DFT results

When hexagonal Mn$_2$Ge (space group P6$_3$/mmc) (+1% biaxial strain in (0001), no Poisson relaxation) is calculated with r2SCAN (remark: without LO-TO splitting), the highest Γ-point phonon frequency is 264 cm⁻¹.

We ran r2SCAN on cubic CoIn (space group Pm$\bar{3}$m) (remark: without LO-TO splitting) and found that its highest Γ-point phonon frequency is 201 cm⁻¹.

When cubic LiYPtSi (space group F$\bar{4}$3m) is calculated with PET-OMat-S+D3(BJ) (machine-learned potential) (remark: without LO-TO splitting), the highest Γ-point phonon frequency is 360 cm⁻¹.

We ran HISS on B11 TiAg (space group P4/nmm) (remark: without LO-TO splitting) and found that its highest Γ-point phonon frequency is 328 cm⁻¹.

We ran PBEsol on Zr3Ir2AgAl3 (space group P-62m) (remark: without LO-TO splitting) and found that its highest Γ-point phonon frequency is 322 cm⁻¹.

When monoclinic CuCdAlS$_3$ (space group Cm) ((001) biaxial strain, ε = -1%) is calculated with HSE06 (remark: without LO-TO splitting), the highest Γ-point phonon frequency is 476 cm⁻¹.

We ran WC on cubic NiIn$_2$ (space group Fm$\bar{3}$m) ((001) biaxial strain, ε = -1%) (remark: without LO-TO splitting) and found that its highest Γ-point phonon frequency is 178 cm⁻¹.

When cubic PdIn$_2$ (space group Fm$\bar{3}$m) is calculated with MACE-MPA-0 (machine-learned potential) (remark: without LO-TO splitting), the highest Γ-point phonon frequency is 133 cm⁻¹.

When zinc-blende beryllium sulfide (space group F$\bar{4}$3m) ((110) biaxial strain, ε = +2%) is calculated with sX-LDA (remark: without LO-TO splitting), the highest Γ-point phonon frequency is 582 cm⁻¹.

We ran HSE06 on tetragonal VGa$_3$ (space group I4/mmm) (remark: without LO-TO splitting) and found that its highest Γ-point phonon frequency is 258 cm⁻¹.

We ran PBEsol on tetragonal ZnTiN$_2$ (zinc titanium nitride) (space group I$\bar{4}$2d) ([001], [100] shear strain component = +1.12%) (remark: without LO-TO splitting) and found that its highest Γ-point phonon frequency is 758 cm⁻¹.

When monoclinic Li$_2$LuBiTe$_4$ (space group P2/m) is calculated with HSE06 (remark: without LO-TO splitting), the highest Γ-point phonon frequency is 200 cm⁻¹.

We ran MACE-MPA-0 (machine-learned potential) on rhombohedral BaRhAg$_2$ (space group R$\bar{3}$m) (remark: without LO-TO splitting) and found that its highest Γ-point phonon frequency is 170 cm⁻¹.

We ran PET-OMat-S (machine-learned potential) on tetragonal Zr$_2$As (space group I4/mmm) (remark: without LO-TO splitting) and found that its highest Γ-point phonon frequency is 279 cm⁻¹.

We ran Stillinger-Weber (force field) on Cd3S2Se (space group Imm2) (remark: without LO-TO splitting) and found that its highest Γ-point phonon frequency is 373 cm⁻¹.

When monoclinic SnPbSi$_2$O$_8$ (space group P2/m) is calculated with r2SCAN (remark: without LO-TO splitting), the highest Γ-point phonon frequency is 887 cm⁻¹.